{"formula": "cubic Cu7Ga", "sg": "Fm-3m", "xc": "r2SCAN", "principal EFG component Vzz at the Ga site [×10²¹ V/m²]": 0.00}
{"formula": "orthorhombic CsHgPo", "sg": "Immm", "xc": "r²SCAN+rVV10", "avg. Bader charge (Cs) [e]": 0.75, "avg. Bader charge (Hg) [e]": -0.10, "avg. Bader charge (Po) [e]": -0.64}
{"formula": "orthorhombic V2MoMnB4", "sg": "Pmm2", "xc": "r2SCAN", "single-crystal elastic constant C11 [GPa]": 590, "single-crystal elastic constant C12 [GPa]": 142, "single-crystal elastic constant C13 [GPa]": 112, "single-crystal elastic constant C22 [GPa]": 495, "single-crystal elastic constant C23 [GPa]": 135, "single-crystal elastic constant C33 [GPa]": 547}
{"formula": "monoclinic La2Ni2Al3", "sg": "C2/m", "xc": "r2SCAN", "principal EFG component Vzz at the La site [×10²¹ V/m²]": -21.6, "La quadrupolar asymmetry parameter ηQ": 0.94, "magnitude of the La quadrupole coupling constant [MHz]": 107, "highest NQR transition frequency for La [MHz]": 20.9, "principal EFG component Vzz at the Ni site [×10²¹ V/m²]": 2.31, "Ni quadrupolar asymmetry parameter ηQ": 0.20}
{"formula": "orthorhombic YPdGe2", "sg": "Immm", "xc": "r2SCAN", "Ge 4p electron count per atom (filled states)": 2.8, "occupied Ge 4p band center relative to the Fermi level [eV]": -3.38}
{"formula": "orthorhombic Rb2SrBr4", "sg": "Pbam", "xc": "r2SCAN", "r²SCAN energy gap without spin-orbit interaction [eV]": 4.94}
{"formula": "monoclinic LiV(HPO4)(PO4)", "sg": "P2_1", "xc": "HSE06", "calculated band gap Eg [eV]": 2.73}
{"formula": "triclinic Se2O3F2", "sg": "P-1", "xc": "r²SCAN+rVV10", "calculated minimum direct energy gap [eV]": 4.25}
{"formula": "orthorhombic CsSc(SeO3)2", "sg": "Pnma", "xc": "r2SCAN", "avg. Bader vol. (Cs) [Å^3]": 35.7, "avg. Bader vol. (Sc) [Å^3]": 8.5, "avg. Bader vol. (Se) [Å^3]": 15.4, "avg. Bader vol. (O) [Å^3]": 16.3}
{"formula": "orthorhombic Y4IrPd3", "sg": "Pmm2", "xc": "r2SCAN", "plasma energy [eV]": 4.13, "√⟨v_F²⟩ [×10⁵ m/s]": 4.56, "product of electrical resistivity ρ and carrier mean free path λ [×10⁻¹⁶ Ω m²]": 14.0, "plasma frequency along the direction where it is lowest [eV]": 2.93, "largest intraband plasma frequency [eV]": 5.01, "product of resistivity and electron mean free path along the most favourable axis [×10⁻¹⁶ Ω m²]": 10.0}
{"formula": "cubic Sm4MgRh", "sg": "F-43m", "xc": "r2SCAN", "shear elastic modulus [GPa]": 24.2, "modulus of elasticity [GPa]": 63.0, "Poisson's ratio ν": 0.30, "mass density [g/cm³]": 7.14, "inverse volume compressibility [GPa]": 52.4, "universal elastic anisotropy (AU)": 0.01}
{"formula": "monoclinic Sr3Pd4Zn2", "sg": "C2/m", "xc": "r2SCAN", "reflectance (λ = 450 nm) [%]": 46, "reflectance (λ = 550 nm) [%]": 52, "reflectance (λ = 633 nm) [%]": 53, "reflectance (λ = 650 nm) [%]": 53}